Simulation summary

LAK on r2SCAN geometries run on amorphous InGaZnO₄ (a-InGaZnO₄), O atom (bonded to 2 In, 1 Ga and 1 Zn; 3.07 Å from the defect) at an O vacancy holding one H (charge +1; as H on metal; the missing O was bonded to 1 Ga and 3 Zn; nearest metals Zn at 1.8 Å, Zn at 1.9 Å, Zn at 2.6 Å, Ga at 3.0 Å and In at 3.4 Å) (remark: such values missed their lab check; a learned potential made the glass) finished: quadrupole coupling C_Q of ¹⁷O = -1.32 MHz